compound; space group; system; theory; remark; result
luzonite (Cu3AsS4); -; holes; HSE06 + SOC; -; "maximum S²σ/τ at 300 K 19 ×10¹⁰ W/(m K² s); maximum S²σ/τ at 600 K 52 ×10¹⁰ W/(m K² s); maximum S²σ/τ at 900 K 87 ×10¹⁰ W/(m K² s)"
α-MoSi2; I4/mmm; holes; r2SCAN + SOC; The undoped crystal's own electrons and holes change the coefficient by 10 μV/K or more up to 10²¹ per cm³ at 300 K, up to 10²¹ at 600 K and up to 10²¹ at 900 K, and the second set's often at heavier doping and lower temperature too. Those values hang on the overlap, and on giving electrons and holes the same relaxation time. HSE06 gives these bands no gap; "maximum S²σ/τ at 300 K 0.012 ×10¹⁰ W/(m K² s); maximum S²σ/τ at 600 K 0.17 ×10¹⁰ W/(m K² s); maximum S²σ/τ at 900 K 1.0 ×10¹⁰ W/(m K² s)"
PbS; Pm-3m; holes; r2SCAN + SOC; The undoped crystal's own electrons and holes change the coefficient by 10 μV/K or more up to 10²¹ per cm³ at 300 K, up to 10²¹ at 600 K and up to 10²¹ at 900 K, and the second set's often at heavier doping and lower temperature too. Those values hang on the overlap, and on giving electrons and holes the same relaxation time. r2SCAN can close a real gap. HSE06 gives these bands no gap; "maximum S²σ/τ at 300 K 36 ×10¹⁰ W/(m K² s); maximum S²σ/τ at 600 K 100 ×10¹⁰ W/(m K² s); maximum S²σ/τ at 900 K 150 ×10¹⁰ W/(m K² s)"
Ag2Al2TeSe3; C2; holes; HSE06 + SOC; -; "maximum S²σ/τ at 300 K 14 ×10¹⁰ W/(m K² s); maximum S²σ/τ at 600 K 27 ×10¹⁰ W/(m K² s); maximum S²σ/τ at 900 K 33 ×10¹⁰ W/(m K² s)"
BaIn2; Imma; holes; HSE06 + SOC; -; "maximum S²σ/τ at 300 K 1.1 ×10¹⁰ W/(m K² s); maximum S²σ/τ at 600 K 2.6 ×10¹⁰ W/(m K² s); maximum S²σ/τ at 900 K 3.9 ×10¹⁰ W/(m K² s)"
HfSc2Ag2S6; P-31m; electrons; r2SCAN + SOC; The undoped crystal's own electrons and holes change the coefficient by 10 μV/K or more up to 10¹⁸ per cm³ at 900 K, and the second set's often at heavier doping and lower temperature too. Those values hang on the gap, and on giving electrons and holes the same relaxation time. r2SCAN usually makes a gap too narrow. HSE06 gives these bands a gap of 1.82 eV; "maximum S²σ/τ at 300 K 13 ×10¹⁰ W/(m K² s); maximum S²σ/τ at 600 K 34 ×10¹⁰ W/(m K² s); maximum S²σ/τ at 900 K 56 ×10¹⁰ W/(m K² s)"
HgMgSi2P4; I-4; electrons; HSE06 + SOC; -; "maximum PF/τ at 300 K with a Seebeck coefficient of at least 100 μV/K in magnitude 3.7 ×10¹⁰ W/(m K² s); maximum PF/τ at 600 K with a Seebeck coefficient of at least 100 μV/K in magnitude 41 ×10¹⁰ W/(m K² s)"
MoTmO4Cl; C2/m; electrons; HSE06; -; "maximum S²σ/τ at 300 K 4.8 ×10¹⁰ W/(m K² s); maximum S²σ/τ at 600 K 12 ×10¹⁰ W/(m K² s); maximum S²σ/τ at 900 K 17 ×10¹⁰ W/(m K² s)"
alpha-NaFeO2-type BiKS2; -; electrons; r2SCAN + SOC; The undoped crystal's own electrons and holes change the coefficient by 10 μV/K or more up to 10¹⁸ per cm³ at 900 K, and the second set's often at heavier doping and lower temperature too. Those values hang on the gap, and on giving electrons and holes the same relaxation time. r2SCAN usually makes a gap too narrow. HSE06 gives these bands a gap of 1.54 eV; "maximum S²σ/τ at 300 K 4.2 ×10¹⁰ W/(m K² s); maximum S²σ/τ at 600 K 11 ×10¹⁰ W/(m K² s); maximum S²σ/τ at 900 K 17 ×10¹⁰ W/(m K² s)"
GaMgAgTe3; Cm; electrons; HSE06 + SOC; -; maximum PF/τ at 300 K with a Seebeck coefficient of at least 100 μV/K in magnitude 6.5 ×10¹⁰ W/(m K² s)
Al2CuAgO4; P-6m2; electrons; r2SCAN + SOC; The undoped crystal's own electrons and holes change the coefficient by 10 μV/K or more up to 10¹⁸ per cm³ at 900 K, and the second set's often at heavier doping and lower temperature too. Those values hang on the gap, and on giving electrons and holes the same relaxation time. r2SCAN usually makes a gap too narrow. HSE06 gives these bands a gap of 2.34 eV; "maximum S²σ/τ at 300 K 4.4 ×10¹⁰ W/(m K² s); maximum S²σ/τ at 600 K 10 ×10¹⁰ W/(m K² s); maximum S²σ/τ at 900 K 14 ×10¹⁰ W/(m K² s)"
beta-As2Te3; R-3m; holes; HSE06 + SOC; -; "maximum S²σ/τ at 300 K 14 ×10¹⁰ W/(m K² s); maximum S²σ/τ at 600 K 46 ×10¹⁰ W/(m K² s); maximum S²σ/τ at 900 K 89 ×10¹⁰ W/(m K² s)"
Ta6Mg3O11; P-3m1; electrons; r2SCAN + SOC; The undoped crystal's own electrons and holes change the coefficient by 10 μV/K or more up to 10¹⁹ per cm³ at 600 K and up to 10²⁰ at 900 K, and the second set's often at heavier doping and lower temperature too. Those values hang on the gap, and on giving electrons and holes the same relaxation time. r2SCAN usually makes a gap too narrow. HSE06 gives these bands a gap of 1.17 eV; "maximum S²σ/τ at 300 K 14 ×10¹⁰ W/(m K² s); maximum S²σ/τ at 600 K 24 ×10¹⁰ W/(m K² s); maximum S²σ/τ at 900 K 29 ×10¹⁰ W/(m K² s)"
SnY2Se4; C2/m; electrons; HSE06 + SOC; -; "maximum S²σ/τ at 300 K 15 ×10¹⁰ W/(m K² s); maximum S²σ/τ at 600 K 37 ×10¹⁰ W/(m K² s); maximum S²σ/τ at 900 K 58 ×10¹⁰ W/(m K² s)"
GaBaH5; P21; holes; HSE06 + SOC; -; "maximum S²σ/τ at 300 K 3.7 ×10¹⁰ W/(m K² s); maximum S²σ/τ at 600 K 9.1 ×10¹⁰ W/(m K² s); maximum S²σ/τ at 900 K 14 ×10¹⁰ W/(m K² s)"
PtRb2H4; P42/mnm; holes; r2SCAN + SOC; The holes are so heavy that they may hop rather than move in bands, which the calculation assumes; "maximum S²σ/τ at 300 K 4.0 ×10¹⁰ W/(m K² s); maximum S²σ/τ at 600 K 2.9 ×10¹⁰ W/(m K² s); maximum S²σ/τ at 900 K 2.1 ×10¹⁰ W/(m K² s)"
B4C; Cm; electrons; r2SCAN + SOC; -; "maximum S²σ/τ at 300 K 22 ×10¹⁰ W/(m K² s); maximum S²σ/τ at 600 K 62 ×10¹⁰ W/(m K² s); maximum S²σ/τ at 900 K 99 ×10¹⁰ W/(m K² s)"
VHfAgO5; C2/c; holes; HSE06 + SOC; The holes are so heavy that they may hop rather than move in bands, which the calculation assumes; "maximum S²σ/τ at 300 K 11 ×10¹⁰ W/(m K² s); maximum S²σ/τ at 600 K 12 ×10¹⁰ W/(m K² s); maximum S²σ/τ at 900 K 11 ×10¹⁰ W/(m K² s)"
Ag2InAlO4; P-3m1; electrons; r2SCAN + SOC; The undoped crystal's own electrons and holes change the coefficient by 10 μV/K or more up to 10¹⁸ per cm³ at 900 K, and the second set's often at heavier doping and lower temperature too. Those values hang on the gap, and on giving electrons and holes the same relaxation time. r2SCAN usually makes a gap too narrow. HSE06 gives these bands a gap of 2.03 eV; "maximum S²σ/τ at 300 K 2.6 ×10¹⁰ W/(m K² s); maximum S²σ/τ at 600 K 7.1 ×10¹⁰ W/(m K² s); maximum S²σ/τ at 900 K 12 ×10¹⁰ W/(m K² s)"
AgLaTeS; R-3m; holes; r2SCAN + SOC; -; maximum PF/τ at 600 K with a Seebeck coefficient of at least 100 μV/K in magnitude 9.9 ×10¹⁰ W/(m K² s)
Zn2SiO4; I-42m; holes; r2SCAN + SOC; -; "maximum S²σ/τ at 300 K 11 ×10¹⁰ W/(m K² s); maximum S²σ/τ at 600 K 27 ×10¹⁰ W/(m K² s); maximum S²σ/τ at 900 K 39 ×10¹⁰ W/(m K² s)"
Ba2Ge5N8; Pmn21; electrons; HSE06 + SOC; -; "maximum S²σ/τ at 300 K 2.2 ×10¹⁰ W/(m K² s); maximum S²σ/τ at 600 K 6.1 ×10¹⁰ W/(m K² s); maximum S²σ/τ at 900 K 14 ×10¹⁰ W/(m K² s)"
β-Zn2BaAs2; -; electrons; HSE06 + SOC; -; "maximum S²σ/τ at 300 K 3.1 ×10¹⁰ W/(m K² s); maximum S²σ/τ at 600 K 8.2 ×10¹⁰ W/(m K² s); maximum S²σ/τ at 900 K 17 ×10¹⁰ W/(m K² s)"
Cu5YBa2S6; C2/m; holes; HSE06 + SOC; -; maximum PF/τ at 300 K with a Seebeck coefficient of at least 100 μV/K in magnitude 5.8 ×10¹⁰ W/(m K² s)
Ti3O3N2; Cmcm; holes; HSE06 + SOC; -; "maximum S²σ/τ at 300 K 3.7 ×10¹⁰ W/(m K² s); maximum S²σ/τ at 600 K 9.9 ×10¹⁰ W/(m K² s); maximum S²σ/τ at 900 K 21 ×10¹⁰ W/(m K² s)"
rock-salt BaTe; Fm-3m; electrons; r2SCAN + SOC; -; "maximum S²σ/τ at 300 K 10 ×10¹⁰ W/(m K² s); maximum S²σ/τ at 600 K 29 ×10¹⁰ W/(m K² s); maximum S²σ/τ at 900 K 51 ×10¹⁰ W/(m K² s)"
ZrP2S6; P42/m; electrons; r2SCAN + SOC; -; "maximum S²σ/τ at 300 K 3.9 ×10¹⁰ W/(m K² s); maximum S²σ/τ at 600 K 10 ×10¹⁰ W/(m K² s); maximum S²σ/τ at 900 K 17 ×10¹⁰ W/(m K² s)"
Al4La2O9; Pbam; electrons; r2SCAN + SOC; -; "maximum S²σ/τ at 300 K 7.0 ×10¹⁰ W/(m K² s); maximum S²σ/τ at 600 K 8.2 ×10¹⁰ W/(m K² s); maximum S²σ/τ at 900 K 7.7 ×10¹⁰ W/(m K² s)"
GaGeAsSe; P3m1; electrons; HSE06 + SOC; -; maximum PF/τ at 300 K with a Seebeck coefficient of at least 100 μV/K in magnitude 20 ×10¹⁰ W/(m K² s)
GeSi2O6; C2/c; holes; HSE06 + SOC; -; "maximum S²σ/τ at 300 K 6.8 ×10¹⁰ W/(m K² s); maximum S²σ/τ at 600 K 14 ×10¹⁰ W/(m K² s); maximum S²σ/τ at 900 K 17 ×10¹⁰ W/(m K² s)"
BiI3; P-31m; electrons; HSE06 + SOC; -; "maximum S²σ/τ at 300 K 2.4 ×10¹⁰ W/(m K² s); maximum S²σ/τ at 600 K 6.4 ×10¹⁰ W/(m K² s); maximum S²σ/τ at 900 K 12 ×10¹⁰ W/(m K² s)"
AlGaO2; R-3m; electrons; HSE06 + SOC; -; "maximum S²σ/τ at 300 K 30 ×10¹⁰ W/(m K² s); maximum S²σ/τ at 600 K 75 ×10¹⁰ W/(m K² s); maximum S²σ/τ at 900 K 140 ×10¹⁰ W/(m K² s)"